{"formula": "LiTaN2", "sg": "I-42d", "xc": "PET-MAD-S 1.6+D3(BJ) (machine-learned potential)", "remark": "without LO-TO splitting", "top optical phonon [cm-1]": 883}
{"formula": "Ca2AlF8", "sg": "C2/m", "case": "+4.5% shear strain between [100] and [010]", "xc": "GGA-PBEsol", "remark": "without LO-TO splitting", "top optical phonon [cm-1]": 604}